{"compound": "Ir4 Sc1 Zr1", "space_group": "F-43m", "method": "PBE", "cell volume per atom [Å³ per atom]": 17}
{"compound": "Nb3 Zn1", "space_group": "Pmm2", "method": "vdW-DF-cx", "cell volume per atom [Å³ per atom]": 17}